| Compound | Case | Theory | Remark | Result |
|---|---|---|---|---|
| gaseous TeO2 | name: tellurium dioxide | r2SCAN-D4//ωB97X-D3(BJ) | not checked against measurements | VIE 10.84 eV; adiabatic ionisation energy 10.65 eV; vertical electron affinity EA_v 1.99 eV; vertical detachment energy (VDE) of the anion 2.24 eV |
| gaseous NiF(acac) | name: (acetylacetonato)fluoronickel | ωB97M-V//ωB97X-D3(BJ) | not checked against measurements; spin-contaminated | VIE 9.23 eV |
| gaseous cyclopentanone | - | r2SCAN-D4//ωB97X-D3(BJ) | this method's mean absolute error is over its lab check's limit | VIE 8.99 eV |
| gaseous CoCl2(NHMe2) | name: dichloro(dimethylamine)cobalt | ωB97M-V//ωB97X-D3(BJ) | not checked against measurements | VIE 9.42 eV; adiabatic ionisation energy 9.12 eV; vertical electron affinity EA_v 1.24 eV; adiabatic electron affinity (anion is a weakly bound complex of fragments) 1.54 eV; anion VDE (anion is a weakly bound complex of fragments) 2.97 eV |
| gaseous aniline | - | PBE0-D3(BJ)//ωB97X-D3(BJ) | - | VIE 7.84 eV; adiabatic ionisation energy 7.51 eV |
| gaseous MoOF | name: fluorooxomolybdenum | PBE0-D3(BJ)//ωB97X-D3(BJ) | not checked against measurements | VIE 8.68 eV; adiabatic ionisation energy 8.53 eV; vertical electron affinity EA_v 1.10 eV; electron affinity (adiabatic) 1.13 eV; vertical detachment energy (VDE) of the anion 1.17 eV |
| gaseous MoCl(OMe) | name: chloro(methoxo)molybdenum | CCSD(T)//ωB97X-D3(BJ) | not checked against measurements | VIE 7.91 eV; adiabatic ionisation energy 7.35 eV; vertical electron affinity EA_v 0.95 eV; electron affinity (adiabatic) 1.49 eV; vertical detachment energy (VDE) of the anion 1.99 eV |
| gaseous LaF2 | name: lanthanum difluoride | CCSD(T)//ωB97X-D3(BJ) | - | VIE 5.80 eV; adiabatic ionisation energy 5.63 eV |
| gaseous SiEt4 | name: tetraethylsilane | B2GP-PLYP-D3(BJ)//ωB97X-D3(BJ) | not checked against measurements | VIE 9.55 eV; adiabatic ionisation energy 8.62 eV |
| gaseous In(NMe2)2 | name: bis(dimethylamido)indium | CCSD(T)//ωB97X-D3(BJ) | not checked against measurements | VIE 7.04 eV; vertical electron affinity EA_v 1.61 eV; electron affinity (adiabatic) 2.05 eV; vertical detachment energy (VDE) of the anion 2.29 eV |
| gaseous RhI | name: rhodium monoiodide | r2SCAN-D4//ωB97X-D3(BJ) | not checked against measurements; includes a large, rough spin-orbit shift | VIE 8.13 eV |
| gaseous Pt(MeCp)Me3 | name: trimethyl(methylcyclopentadienyl)platinum | B2GP-PLYP-D3(BJ)//ωB97X-D3(BJ) | not checked against measurements | VIE 7.85 eV; adiabatic ionisation energy 7.46 eV; adiabatic electron affinity (AEA) for forming the rearranged anion 0.08 eV; anion vertical detachment energy (after anion rearrangement) 2.68 eV |
| gaseous InH(OH2) | name: aquahydridoindium | ωB97M-V//ωB97X-D3(BJ) | not checked against measurements | VIE 7.69 eV; adiabatic ionisation energy 7.21 eV; adiabatic electron affinity (anion is a weakly bound complex of fragments) 0.40 eV; anion VDE (anion is a weakly bound complex of fragments) 0.66 eV |
| gaseous AlMe(tBu) | name: (tert-butyl)(methyl)aluminium | ωB97M-V//ωB97X-D3(BJ) | not checked against measurements | VIE 6.62 eV; vertical electron affinity EA_v 0.76 eV; electron affinity (adiabatic) 1.08 eV; vertical detachment energy (VDE) of the anion 1.29 eV |
| gaseous CFCl2 | name: dichlorofluoromethyl radical | B2GP-PLYP-D3(BJ)//ωB97X-D3(BJ) | not checked against measurements | VIE 9.20 eV; vertical electron affinity EA_v 0.59 eV; vertical detachment energy (VDE) of the anion 3.27 eV |
| gaseous RuOF2 | name: difluorooxoruthenium | CCSD(T)//ωB97X-D3(BJ) | not checked against measurements | VIE 10.75 eV; vertical electron affinity EA_v 2.02 eV; electron affinity (adiabatic) 2.52 eV; vertical detachment energy (VDE) of the anion 2.85 eV |
| gaseous Zr(NEt2) | name: (diethylamido)zirconium | ωB97M-V//ωB97X-D3(BJ) | not checked against measurements; a ground state's spin is unsure | VIE 5.74 eV; adiabatic IE with rearrangement upon ionization 5.56 eV; vertical electron affinity EA_v 0.28 eV; electron affinity (adiabatic) 0.45 eV |
| gaseous Mg(iPr)Cl | name: chloro(isopropyl)magnesium | r2SCAN-D4//ωB97X-D3(BJ) | not checked against measurements | VIE 8.42 eV; adiabatic ionisation energy 7.69 eV; electron affinity (adiabatic) 0.75 eV; vertical detachment energy (VDE) of the anion 1.25 eV |
| gaseous MoMeF | name: fluoro(methyl)molybdenum | B2GP-PLYP-D3(BJ)//ωB97X-D3(BJ) | not checked against measurements | VIE 8.13 eV; adiabatic ionisation energy 8.01 eV |
| gaseous PCl | name: phosphorus monochloride | ωB97M-V//ωB97X-D3(BJ) | not checked against measurements | VIE 9.18 eV; adiabatic ionisation energy 9.03 eV; vertical electron affinity EA_v 1.01 eV; electron affinity (adiabatic) 1.18 eV; vertical detachment energy (VDE) of the anion 1.31 eV |
| gaseous EtC≡CEt | name: 3-hexyne | CCSD(T)//ωB97X-D3(BJ) | - | VIE 9.57 eV; adiabatic ionisation energy 9.27 eV |
| gaseous AlMe2 | name: dimethylaluminium | CCSD(T)//ωB97X-D3(BJ) | not checked against measurements | VIE 7.00 eV; vertical electron affinity EA_v 0.71 eV; electron affinity (adiabatic) 0.98 eV; vertical detachment energy (VDE) of the anion 1.20 eV |
| gaseous NiCl(NH2) | name: amidochloronickel | CCSD(T)//ωB97X-D3(BJ) | not checked against measurements | VIE 9.77 eV; vertical electron affinity EA_v 2.18 eV; electron affinity (adiabatic) 2.20 eV; vertical detachment energy (VDE) of the anion 2.26 eV |
| gaseous Ru(OAc) | name: (acetato)ruthenium | r2SCAN-D4//ωB97X-D3(BJ) | not checked against measurements | VIE 7.71 eV; adiabatic ionisation energy 7.23 eV; electron affinity (adiabatic) 1.13 eV |